DFT results

- Li$_{4}$SiO$_{4}$ (space group No. 114): HSE06 enthalpy of formation -2.40 eV per atom; vs measured: Li4SiO4 (P21/m): formation enthalpy -543.2 kcal/mol (single crystal, 298 K)
- GdPt9 (space group Cmmm): PBE enthalpy of formation -0.34 eV per atom